Calculated properties

compound	space group	system	method	remark	isotropic part of the ¹³⁹La hyperfine tensor [MHz]	anisotropic ¹³⁹La hyperfine coupling constant b (A∥ = a + 2b) [MHz]
hexagonal La2O3	P-3m1	Si on La's site next to interstitial O, charge +2, spin 1/2, about Cs symmetry, nucleus: La with 7 O at 2.33 to 2.69 Å, 3.55 Å from the atom with the most spin	PBEsol on HSE06 geometries	the isotropic part lacks core polarization	16.7	13.4